Computed values

Q: What does DFT-PBEsol give for a neutral interstitial oxygen atom (O_i) in C2 Nb1 Si1 (R3m) (vs. pure elements, 28 atoms/cell)?
A: The formation energy is -1.34 eV.

Q: What does DFT-PBEsol give for a neutral interstitial hydrogen atom (H_i) in ordered W0.5Mo0.5N (Pmm2) (vs. pure elements, 32 atoms/cell) (remark: doubtful: it includes the strain energy of another functional's geometry)?
A: The formation energy is 1.32 eV.

Task: estimate the PET-OMAD-S (machine-learned potential) result for a neutral niobium vacancy (V_Nb) (site 2 of 2) in ordered Ta0.4Nb0.6N (P-6m2) (vs. pure elements, 40 atoms/cell).
Answer: formation energy 2.90 eV

Task: estimate the DFT-PBE result for a neutral interstitial oxygen atom (O_i) in ordered Zr0.5Ti0.5N (P4/mmm) (vs. pure elements, 32 atoms/cell).
Answer: formation energy -0.08 eV

Task: estimate the DFT-PBE result for a neutral nickel vacancy (V_Ni) (site 1 of 2) in ordered NiGe0.5Si0.5 (P21/m) (vs. pure elements, 32 atoms/cell).
Answer: formation energy 1.61 eV

Task: estimate the DFT-PBE result for a neutral sodium vacancy (V_Na) in In2 Na1 (P6/mmm) (in the sodium-rich limit, using a cell of 36 atoms) (remark: doubtful).
Answer: formation energy 0.87 eV

Task: estimate the BLYP result for a neutral magnesium vacancy (V_Mg) (site 2 of 2) in Ge1 Mg2 O6 Ti1 (R3) (vs. pure elements, 40 atoms/cell) (remark: doubtful: it includes the strain energy of another functional's geometry).
Answer: formation energy 9.02 eV

Task: estimate the vdW-DF-C09 result for a neutral Ti vacancy (3-fold site) in Ti2OSSe (P-6m2) (30-atom cell, from the pure elements) (remark: doubtful: it includes the strain energy of another functional's geometry).
Answer: formation energy 2.73 eV

Task: estimate the DFT (LDA) result for neutral arsenic on the boron site (As_B) in As1 B1 In2 P2 (I-4m2) (vs. pure elements, 30 atoms/cell) (remark: doubtful: it includes the strain energy of another functional's geometry).
Answer: formation energy -1.50 eV

Task: estimate the r2SCAN+rVV10 result for a neutral nickel vacancy (V_Ni) (site 1 of 3) in Ni3 Pt1 Si4 Ti4 (Pm) (vs. pure elements, 24 atoms/cell) (remark: doubtful: it includes the strain energy of another functional's geometry).
Answer: formation energy 2.54 eV

Task: estimate the DFT-PBEsol result for a neutral sulfur vacancy (V_S) in Cd3 S1 Se2 (P-3m1) (vs. pure elements, 24 atoms/cell).
Answer: formation energy 2.03 eV

Q: What does PET-OMat-S (machine-learned potential) give for a neutral silicon vacancy (V_Si) (site 2 of 4) in ordered Ge0.2Si0.8 (Imma) (in the germanium-rich limit, using a cell of 30 atoms)?
A: The formation energy is 3.14 eV.

Task: estimate the SevenNet-l3i5 (machine-learned potential) result for a neutral aluminum vacancy (V_Al) (site 1 of 2) in Al2 Ga1 Sb3 (P3m1) (vs. pure elements, 24 atoms/cell).
Answer: formation energy 1.27 eV

Task: estimate the DFT-r2SCAN result for a neutral H interstitial in TiTaSi4 (Amm2) (30-atom cell, from the pure elements).
Answer: formation energy 1.45 eV

Q: What does r2SCAN+rVV10 give for neutral interstitial silicon (Si_i) in ordered Sn0.1Si0.4Ge0.5 (I-4m2) (vs. pure elements, 30 atoms/cell)?
A: The formation energy is 4.21 eV.

Q: What does DFT-PBE give for a neutral interstitial oxygen atom (O_i) in Mg1 Te3 Zn2 (P3m1) (vs. pure elements, 24 atoms/cell) (remark: doubtful: it includes the strain energy of another functional's geometry)?
A: The formation energy is -1.32 eV.